Computed values

Calculations on an O atom (neighbours Ga at 1.86 Å (which has 4 O), Ga at 2.09 Å (4 O), In at 2.17 Å (6 O), In at 2.33 Å (6 O); 2.36 Å from the defect) at an O vacancy (charge 0; the missing O was bonded to 1 In and 2 Ga; nearest metals In at 1.5 Å, Ga at 1.6 Å, Ga at 2.4 Å, Zn at 2.7 Å and In at 3.4 Å) in amorphous indium gallium zinc oxide with an atomic ratio of In:Ga:Zn = 3:1:1 with DFT-r2SCAN (remark: such values missed their lab check; a learned potential made the glass) yield a ¹⁷O QCC (C_Q) of -2.16 MHz and a η_Q of 0.51.

With r²SCAN with semicore states, we obtain for an O atom (bonded to 1 In and 2 Ga at 1.84 to 2.28 Å) in amorphous indium gallium zinc oxide with an atomic ratio of In:Ga:Zn = 1:4:1 (defect-free, quenched sample 4) (remark: such values missed their lab check; a learned potential made the glass) a ¹⁷O QCC (C_Q) of 5.17 MHz.

With DFT-r2SCAN, we obtain for an O atom (bonded to 3 Ga; 3.52 Å from the defect) at interstitial H (charge -1; as a hydroxyl; nearest metals Zn at 2.6 Å, Ga at 2.6 Å, Zn at 2.7 Å, Zn at 2.8 Å and Ga at 2.9 Å) in a-GaZnO (Ga:Zn = 1:1) (remark: such values missed their lab check; a learned potential made the glass; metals trap two of the electrons) a ¹⁷O QCC (C_Q) of 4.79 MHz and a η_Q of 0.48.

Calculations on an O atom (bonded to 2 In and 2 Ga; to 1 In and 2 Ga without the defect; 2.71 Å from the defect) at interstitial H (charge -1; as H on metal; nearest metals In at 1.8 Å, In at 1.8 Å, Ga at 3.0 Å, Ga at 3.1 Å and In at 3.3 Å) in a-InGaO (In:Ga = 2:1) with DFT-r2SCAN (remark: such values missed their lab check; a learned potential made the glass; usually not the lowest form at this charge) yield a ¹⁷O QCC (C_Q) of -4.68 MHz and a η_Q of 0.45.

With LAK on r²SCAN geometries, we obtain for an O atom (bonded to 2 In and 1 Ga at 1.90 to 2.10 Å) in amorphous indium gallium zinc oxide with an atomic ratio of In:Ga:Zn = 2:3:1 (defect-free, quenched sample 4) (remark: such values missed their lab check; a learned potential made the glass) a ¹⁷O QCC (C_Q) of 5.78 MHz.

Calculations on an O atom (bonded to 3 In and 1 Ga at 2.10 to 2.37 Å) in amorphous indium gallium zinc oxide with an atomic ratio of In:Ga:Zn = 2:1:2 (defect-free, quenched sample 7) with r²SCAN with semicore states (remark: such values missed their lab check; a learned potential made the glass) yield a ¹⁷O QCC (C_Q) of -1.73 MHz.

With LAK on r²SCAN geometries, we obtain for an O atom (bonded to 2 In and 1 Ga at 1.93 to 2.13 Å) in amorphous indium gallium zinc oxide with an atomic ratio of In:Ga:Zn = 10:1:1 (defect-free, quenched sample 5) (remark: such values missed their lab check; a learned potential made the glass) a ¹⁷O QCC (C_Q) of -3.97 MHz.

Calculations on an O atom (bonded to 1 In and 2 Ga; 3.57 Å from the defect) at an O vacancy (charge 0; the missing O was bonded to 1 In and 2 Ga; nearest metals Ga at 1.6 Å, Ga at 2.1 Å, In at 2.2 Å, Ga at 3.0 Å and Ga at 3.3 Å) in amorphous In-Ga oxide (In:Ga = 1:5) with LAK on r²SCAN geometries (remark: such values missed their lab check; a learned potential made the glass) yield a ¹⁷O QCC (C_Q) of 4.90 MHz.

Calculations on an O atom (bonded to 2 In and 2 Zn; 2.87 Å from the defect) (the higher in coupling of 2 such) at an O vacancy holding one H (charge -1; as H on metal; the missing O was bonded to 2 In and 2 Zn; nearest metals Zn at 1.9 Å, In at 2.1 Å, Zn at 2.4 Å, In at 2.5 Å and Zn at 2.9 Å) in a-InZnO (In:Zn = 1:2) with DFT-r2SCAN (remark: such values missed their lab check; a learned potential made the glass; it may ionize in a larger cell; metals trap two of the electrons, and in HSE06 such forms are almost never as stable as charge +1; includes a lasting rearrangement of the glass) yield a ¹⁷O QCC (C_Q) of 3.13 MHz and a η_Q of 0.67.

With DFT-r2SCAN, we obtain for an O atom (bonded to 3 Ga; to 3 Ga and 1 Zn without the defect; 2.78 Å from the defect) at an O vacancy (charge 0; the missing O was bonded to 3 Ga and 1 Zn; nearest metals Ga at 1.6 Å, Ga at 1.8 Å, Ga at 2.1 Å, Zn at 2.7 Å and Ga at 3.5 Å) in amorphous Ga-Zn oxide (Ga:Zn = 5:1) (remark: such values missed their lab check; a learned potential made the glass) a ¹⁷O QCC (C_Q) of 3.78 MHz and a η_Q of 0.45.

Calculations on an O atom (bonded to 2 Ga and 2 Zn; 3.07 Å from the defect) at an O vacancy (charge +2; the missing O was bonded to 2 Ga and 2 Zn; nearest metals Ga at 2.2 Å, Zn at 2.4 Å, Ga at 2.4 Å, Zn at 2.7 Å and Zn at 2.8 Å) in a-GaZnO (Ga:Zn = 2:1) with LAK on r²SCAN geometries (remark: such values missed their lab check; a learned potential made the glass) yield a ¹⁷O QCC (C_Q) of -1.63 MHz.

Calculations on an O atom (bonded to 1 In and 4 Zn; 3.30 Å from the defect) at an O vacancy with one H 2.2 Å away (charge -1; as H on metal; the missing O was bonded to 1 In and 3 Zn; the metals nearest to the vacant site are Zn at 1.6 Å, In at 1.9 Å, Zn at 2.1 Å, Zn at 2.2 Å and Zn at 3.2 Å) in a-InZnO (In:Zn = 1:3) with LAK on r²SCAN geometries (remark: such values missed their lab check; a learned potential made the glass; the structure isn't a minimum in HSE06; it may ionize in a larger cell; metals trap two of the electrons, and in HSE06 such forms are almost never as stable as charge +1) yield a ¹⁷O QCC (C_Q) of 1.81 MHz.

With LAK on r²SCAN geometries, we obtain for an O atom (bonded to 2 In and 2 Ga; 3.88 Å from the defect) at interstitial H (charge -1; as a hydroxyl; nearest metals Ga at 2.5 Å, In at 2.7 Å, Ga at 3.1 Å, In at 3.2 Å and Ga at 3.2 Å) in a-InGaO (In:Ga = 1:2) (remark: such values missed their lab check; a learned potential made the glass; the structure isn't a minimum in HSE06; metals trap two of the electrons, and in HSE06 such forms are almost never as stable as charge +1; includes a lasting rearrangement of the glass) a ¹⁷O QCC (C_Q) of -1.96 MHz.

Calculations on an O atom (bonded to 2 In and 2 Ga; to 1 In and 2 Ga without the defect; 2.56 Å from the defect) at an O vacancy holding one H (charge -1; as H on metal; the missing O was bonded to 1 In, 1 Ga and 1 Zn; nearest metals In at 1.9 Å, Ga at 2.0 Å, Zn at 2.4 Å, In at 2.5 Å and Ga at 3.0 Å) in amorphous In-Ga-Zn oxide (In:Ga:Zn = 3:2:1) with LAK on r²SCAN geometries (remark: such values missed their lab check; a learned potential made the glass; it may ionize in a larger cell; metals trap two of the electrons, and in HSE06 such forms are almost never as stable as charge +1; includes a lasting rearrangement of the glass) yield a ¹⁷O QCC (C_Q) of 1.52 MHz.

With r²SCAN with semicore states, we obtain for an O atom (bonded to 1 In and 3 Zn at 1.89 to 2.16 Å) in amorphous indium gallium zinc oxide with an atomic ratio of In:Ga:Zn = 5:1:6 (defect-free, quenched sample 7) (remark: such values missed their lab check; a learned potential made the glass) a ¹⁷O QCC (C_Q) of -2.74 MHz.

With HSE06 on r²SCAN geometries, we obtain for an O atom (bonded to 1 Ga and 3 Zn; 3.18 Å from the defect) at an O vacancy holding one H (charge -1; as H on metal; the missing O was bonded to 4 Zn; nearest metals Zn at 1.6 Å, Zn at 1.7 Å, Zn at 1.7 Å, Zn at 2.2 Å and Zn at 3.5 Å) in amorphous Ga-Zn oxide (Ga:Zn = 1:5) (remark: such values missed their lab check; a learned potential made the glass; metals trap two of the electrons, and in HSE06 such forms are almost never as stable as charge +1) a ¹⁷O QCC (C_Q) of -3.58 MHz.

With LAK on r²SCAN geometries, we obtain for an O atom (bonded to 4 In at 2.15 to 2.22 Å) in amorphous In-Zn oxide (In:Zn = 2:1) (defect-free, quenched sample 7) (remark: such values missed their lab check; a learned potential made the glass; the sign means little, as η is near 1) a ¹⁷O QCC (C_Q) of -1.06 MHz.

With LAK on r²SCAN geometries, we obtain for an O atom (bonded to 1 In, 1 Ga and 1 Zn; 3.18 Å from the defect) at an O vacancy holding one H (charge -1; as H on metal; the missing O was bonded to 1 In, 2 Ga and 1 Zn; nearest metals Zn at 1.9 Å, Ga at 1.9 Å, In at 2.5 Å, Ga at 2.9 Å and Ga at 3.1 Å) in amorphous InGaZnO4 (remark: such values missed their lab check; a learned potential made the glass; it may ionize in a larger cell; metals trap two of the electrons, and in HSE06 such forms are almost never as stable as charge +1; includes a lasting rearrangement of the glass) a ¹⁷O QCC (C_Q) of 5.00 MHz.

With DFT-r2SCAN, we obtain for an O atom (bonded to 3 Ga; 2.50 Å from the defect) at an O vacancy holding one H (charge +1; as H on metal; the missing O was bonded to 3 Ga; nearest metals Ga at 1.7 Å, Ga at 1.9 Å, Ga at 2.8 Å, Ga at 2.9 Å and Ga at 3.2 Å) in amorphous Ga2O3 (remark: such values missed their lab check; a learned potential made the glass) a ¹⁷O QCC (C_Q) of 6.01 MHz and a η_Q of 0.32.

With r²SCAN with semicore states, we obtain for an O atom (bonded to 2 In and 1 Ga at 1.85 to 2.11 Å) in amorphous indium gallium zinc oxide with an atomic ratio of In:Ga:Zn = 1:1:2 (defect-free, quenched sample 7) (remark: such values missed their lab check; a learned potential made the glass) a ¹⁷O QCC (C_Q) of 5.27 MHz.

With LAK on r²SCAN geometries, we obtain for an O atom (bonded to 1 In and 3 Zn at 1.94 to 2.16 Å) in a-InZnO (In:Zn = 1:5) (defect-free, quenched sample 4) (remark: such values missed their lab check; a learned potential made the glass) a ¹⁷O QCC (C_Q) of -2.46 MHz.

Calculations on an O atom (bonded to 4 In at 2.13 to 2.32 Å) in a-InZnO (In:Zn = 5:1) (defect-free, quenched sample 5) with LAK on r²SCAN geometries (remark: such values missed their lab check; a learned potential made the glass) yield a ¹⁷O QCC (C_Q) of -3.23 MHz.

With LAK on r²SCAN geometries, we obtain for an O atom (bonded to 2 In and 2 Ga; 2.37 Å from the defect) at interstitial H (charge -1; as H on metal; nearest metals Zn at 1.7 Å, Ga at 1.8 Å, In at 2.6 Å, Ga at 3.0 Å and Zn at 3.0 Å) in amorphous In-Ga-Zn oxide (In:Ga:Zn = 2:1:3) (remark: such values missed their lab check; a learned potential made the glass; usually not the lowest form at this charge; the sign means little, as η is near 1) a ¹⁷O QCC (C_Q) of -2.67 MHz.

With LAK on r²SCAN geometries, we obtain for an O atom (bonded to 3 In and 1 Zn; 3.77 Å from the defect) at an O vacancy with one H 3.8 Å away (charge -1; as H on metal; the missing O was bonded to 1 Ga and 2 Zn; the metals nearest to the vacant site are In at 1.6 Å, In at 1.8 Å, Zn at 1.9 Å, Zn at 3.5 Å and In at 3.6 Å) in amorphous In-Ga-Zn oxide (In:Ga:Zn = 5:1:3) (remark: such values missed their lab check; a learned potential made the glass; it may ionize in a larger cell; metals trap two of the electrons, and in HSE06 such forms are almost never as stable as charge +1) a ¹⁷O QCC (C_Q) of 1.12 MHz.

With LAK on r²SCAN geometries, we obtain for an O atom (bonded to 4 In; 3.61 Å from the defect) at interstitial H (charge -1; as a hydroxyl; nearest metals In at 2.5 Å, In at 2.7 Å, In at 2.8 Å, In at 3.2 Å and In at 3.3 Å) in amorphous indium gallium zinc oxide with an atomic ratio of In:Ga:Zn = 4:1:1 (remark: such values missed their lab check; a learned potential made the glass; metals trap two of the electrons, and in HSE06 such forms are almost never as stable as charge +1; includes a lasting rearrangement of the glass; the sign means little, as η is near 1) a ¹⁷O QCC (C_Q) of -2.23 MHz.

Calculations on an O atom (bonded to 2 In and 1 Ga; 2.62 Å from the defect) at an O vacancy with one H 3.9 Å away (charge -1; as H on metal; the missing O was bonded to 1 In, 2 Ga and 1 Zn; the metals nearest to the vacant site are Ga at 1.8 Å, In at 2.0 Å, In at 2.2 Å, Zn at 2.5 Å and In at 3.2 Å) in amorphous In-Ga-Zn oxide (In:Ga:Zn = 1:2:1) with DFT-r2SCAN (remark: such values missed their lab check; a learned potential made the glass; the structure isn't a minimum in HSE06; metals trap two of the electrons, and in HSE06 such forms are almost never as stable as charge +1) yield a ¹⁷O QCC (C_Q) of 4.67 MHz and a η_Q of 0.12.

With DFT-r2SCAN, we obtain for an O atom (bonded to 1 Ga and 2 Zn; 3.48 Å from the defect) at an O vacancy holding two H (charge 0; as two H on metals; the missing O was bonded to 4 Zn; nearest metals Zn at 1.6 Å, Zn at 1.8 Å, Zn at 2.3 Å, Zn at 2.6 Å and Zn at 3.4 Å) in a-GaZnO (Ga:Zn = 1:2) (remark: such values missed their lab check; a learned potential made the glass) a ¹⁷O QCC (C_Q) of 4.86 MHz and a η_Q of 0.13.

Calculations on an O atom (bonded to 4 In; 3.75 Å from the defect) at interstitial H (charge -1; as H on metal; nearest metals In at 1.9 Å, In at 2.0 Å, In at 2.9 Å, In at 3.3 Å and In at 3.4 Å) in amorphous In2O3 with LAK on r²SCAN geometries (remark: such values missed their lab check; a learned potential made the glass; the structure isn't a minimum in HSE06; usually not the lowest form at this charge) yield a ¹⁷O QCC (C_Q) of 1.80 MHz.

Calculations on an O atom (bonded to 1 In and 2 Ga; 1.74 Å from the defect) at an O vacancy holding two H (charge +2; as one H on metal and a hydroxyl; the missing O was bonded to 3 Ga; nearest metals Ga at 1.9 Å, Ga at 2.0 Å, Ga at 2.4 Å, In at 3.3 Å and Ga at 3.3 Å) in a-InGaO (In:Ga = 1:1) with HSE06 on r²SCAN geometries (remark: such values missed their lab check; a learned potential made the glass) yield a ¹⁷O QCC (C_Q) of -3.44 MHz.

With r²SCAN with semicore states, we obtain for an O atom (bonded to 3 In at 2.06 to 2.14 Å) in amorphous In-Ga oxide (In:Ga = 3:1) (defect-free, quenched sample 7) (remark: such values missed their lab check; a learned potential made the glass) a ¹⁷O QCC (C_Q) of 4.43 MHz.